Computed values

SiO₂/Si(110) interface, Si atom (bonded to 4 Si at 2.35 to 2.37 Å; 3.3 Å from the defect's centre; 4.6 Å into the Si from the interface) at interstitial H (charge +1; 1.4 Å into the Si from the interface) in a stack
functional: PBEsol ΔSCF on HSE06 geometries
remark: atoms' shifts narrowly missed their lab check; one small model of the interface; the frozen core made Si's shifts 12% too large in test molecules
core-level Si 2p binding-energy shift (relative to the mean line inside the Si without the defect): 0.50 eV
initial-state part of the Si 2p shift (relative to the mean line inside the Si without the defect): 0.49 eV
final-state (screening) part of the Si 2p shift (relative to the mean line inside the Si without the defect): 0.01 eV

diamond cubic elemental silicon, gold at a substitutional site (Au_{Si}), charge -1, atom: Si with 3 Si at 2.31 to 2.35 Å and 1 Au at 2.38 Å, 2.4 Å from the defect
functional: r²SCAN ΔSCF
remark: such values missed their lab check; the ground state's spin is unsure; one k-point can split like atoms by about 0.3 eV; the frozen core may make Si's shifts 10 to 20% too large
core-level Si 2p binding-energy shift (relative to the perfect crystal): -0.81 eV
initial-state part of the Si 2p shift (relative to the perfect crystal): -0.66 eV
final-state (screening) part of the Si 2p shift (relative to the perfect crystal): -0.15 eV